Calculated properties

compound; symmetry; system; theory; remark; change in the rigid work of separation per Ni atom (from the pure crystal's) [eV]; peak traction (in rigid separation, estimated at PBEsol's peak opening) [GPa]; relative change in the peak traction (from the pure crystal's, estimated at PBEsol's peak opening) [%]
Fe; Im-3m; (110) cleavage through a layer of substitutional Ni on Fe sites, 4.55 Ni atoms/nm² (1 per 4 primitive surface cells), charge-neutral supercell, cleaved between atomic layers 1.97 Å apart; r2SCAN+rVV10 on rescaled PBEsol geometries; not checked against measurements; -0.17; 34.8; -0.5